Computed values

## diamond-cubic germanium (space group Fd-3m), Al-Bi pair (Al_Ge–Bi_Ge), in its lowest form at each charge
HSE results
formation energy change ΔE_form of the defect in charge state 0 for a -1.5% hydrostatic change in cell volume: 121 meV
formation energy change ΔE_form of the defect in charge state 0 for a +1.5% hydrostatic change in cell volume: -117 meV
ΔEf at -2% biaxial strain in the (001) plane, lowest-energy defect orientation, q = 0: 207 meV
ΔEf at +2% biaxial strain in the (001) plane, lowest-energy defect orientation, q = 0: -207 meV
change in defect formation energy at -1% strain under uniaxial stress along [110] for charge state 0, most favorable orientation: 48 meV
change in defect formation energy at +1% strain under uniaxial stress along [110] for charge state 0, most favorable orientation: -53 meV

## Al3Sc (scandium trialuminide) (space group Pm-3m), O-vacancy pair (O_i–V_Sc)
GGA-PBEsol results
remark: not checked against measurements
ΔEf relative to the most stable O site (Al-rich limit set by E_f = 0 for a native defect): 0.00 eV
ΔEf relative to the most stable O site (Sc-rich limit set by E_f = 0 for a native defect): 2.34 eV
ΔEf relative to the most stable O site (midpoint chemical potentials): 1.08 eV

## 4H-SiC(1-100) with an overlayer of SiO2, C atom (bonded to 1 C at 1.66 Å and 3 Si at 1.88 to 1.94 Å; bonded to the added C; 1.3 Å into the 4H-SiC from the interface) at C on Si's site (charge 0; 2.0 Å into the 4H-SiC from the interface) in a stack
r²SCAN ΔSCF on HSE06 geometries results
remark: atoms' shifts narrowly missed their lab check; one small model of the interface
C 1s core-level shift relative to the mean binding energy inside defect-free 4H-SiC: 0.70 eV

## Gd-substituted m-phase Hf0.25Zr0.75O2 (P21/c) with a Gd cation fraction of 6.25% and a compensating O-vacancy fraction of 1.56%, stress-free, one quasi-random Zr23Hf7Gd2O63 cell
LDA results
remark: not checked against measurements
⟨ε∞⟩: 5.13

## HCl-covered tetragonal SrTiO3(001), SrO-terminated, at 2.5 HCl per nm², starting from the bare surface, 1.21 nm² cell
r²SCAN+rVV10 results
ΔV_vac relative to the unmodified surface, referenced to the bulk-like potential in the slab interior: 2.85 eV

## Si monovacancy near the interface between Si4O5N2 and Si(001), 3.3 Å into the Si from interface 2, at a site bonded to 4 Si
HISS results
remark: one site in one model; includes a wider rearrangement of the stack; the carrier is trapped on other atoms nearby; its rebonding leaves an atom further out short of a bond; not converged with the cell's size; a broken-symmetry spin state; the same calculation in HSE06 missed its lab check
trap energy ET − EV for the +1/0 transition, referenced to the Si valence band: 0.44 eV

## amorphous Ga-Zn-O with Ga:Zn = 2:1, Ga atom (bonded to 4 O; 3.54 Å from the defect) at an O vacancy (charge 0; the missing O was bonded to 3 Ga; nearest metals Ga at 1.6 Å, Ga at 1.7 Å, Zn at 3.4 Å, Zn at 3.4 Å and Ga at 3.5 Å)
LAK on r²SCAN geometries results
remark: such values missed their lab check; a learned potential made the glass; includes a lasting rearrangement of the glass
⁷¹Ga quadrupolar coupling constant C_Q: 22.0 MHz

## ZnO (wurtzite), In content 8.33% of cation sites, compensating cation vacancies 4.17% of cation sites, stress-free, one quasi-random Zn42In4O48 cell, single domain
r²SCAN+rVV10 results
remark: not checked against measurements
elastic constant C11: 182 GPa
elastic constant C12: 118 GPa
elastic constant C13: 98 GPa
elastic constant C33: 160 GPa
elastic constant C44: 35 GPa

## M-phase (P21/c) Hf0.5Zr0.5O2 (110) film with 8 layers of metal ions and vacuum on both sides, Hf and Zr in alternate planes, with 1 HCl taken up on each face per 38 Å² cell
one-shot HSE06 on r²SCAN+rVV10 orbitals and geometries results
remark: not checked against measurements; sensitive to the arrangement of H; the k-mesh can miss a band edge
ionization energy of the surface with the higher vacuum level: 8.74 eV
E_vac − E_VBM at the surface with the lower E_vac: 8.62 eV
higher-vacuum-level-side electron affinity: 3.32 eV
electron affinity of the surface with the lower vacuum level: 3.19 eV
calculated bandgap (counting any surface states): 5.42 eV

## one C atom on free-standing graphene with a four-atom hole (one C and its three neighbours), where it lands
rev-vdW-DF2 on r²SCAN+rVV10 geometries results
remark: bonds of the sheet break open
total m_spin: 1 μ_B

## Ni(CO) on NiSi2(111) with Si termination and an Ni precoverage of 15.6 per nm², 1.15 nm² cell
rev-vdW-DF2 results
q_Bader(ads): -0.02 e
ΔWF on adsorption: 0.19 eV
upper end of the adsorbate's harmonic vibrational spectrum: 2017 1/cm

## H2* → 2 H* on the (112) facet of tetragonal WSi2, Si-terminated and precovered with 9.6 Cl per nm², 1.24 nm² cell
rev-vdW-DF2 results
remark: not checked against measurements; a stray imaginary mode, so a lower structure may lie near; the surface itself rearranges; the layer rearranges into a lower form than its reference; the search may have missed a lower arrangement of the layer; may include a further rebuilding of the surface
reaction energy E_rxn, non-interacting separate adsorbates: -0.17 eV

## clean (10-10) surface of GaN, Mo atom (bonded to 6 F, and to N of the surface) of intact adsorbed MoF6, coverage 1.01 per nm²
HSE06 ΔSCF on r²SCAN+rVV10 geometries results
remark: not checked against measurements; less sure, as electrons probably drifted into a level that the hole pulls down; less sure for a transition metal in a compound
shift in Mo 3d5/2 core ionisation energy relative to molybdenum attached to 6 F in MoF6 gas: -5.83 eV

## monoclinic HfO2 (space group P21/c), Ca on Hf's site next to interstitial H, net spin 1 μB at charge +2 and 0 μB at charge +1
HISS + one-dimensional multiphonon theory with HSE06 coupling results
remark: the same atoms are lower as another defect; the host also self-traps holes; from an extrapolated curve; such values missed their lab check badly, and real capture can be far faster
direct MPE hole capture cross section at 300 K (initial charge +1): 1.9e-17 cm²

## the aqueous equilibrium [Pb(C2HO4)(H2O)2]⁺ ⇌ [Pb(C2O4)(H2O)2] + H⁺, ligand, in any protonation state: oxalate
DLPNO-CCSD(T)/CBS//B3LYP-D4 plus ωB97M-V/SMD solvation with no outer waters and a literature proton hydration energy results
remark: the same calculation in ωB97M-V/SMD missed its lab check; the method's mean absolute error on like measurements is 4.4 log units
−log Ka at 25 °C: -1.2

## OH-terminated m-ZrO2(-111) (4.5 bridging OH nm⁻²), C atom (in C11H24HfN3; bonded to 3 H and N; one of 6 alike) of reacted HfCp(NMe2)3 (turned into C11H24HfN3 (with H from the slab, on O)), coverage 0.75 per nm²
HSE06 ΔSCF on r²SCAN+rVV10 geometries results
remark: not checked against measurements; other products may be lower
BE(C 1s) − BE(C 1s of C bound to 3 H and one N in gas-phase HfCp(NMe2)3): -0.70 eV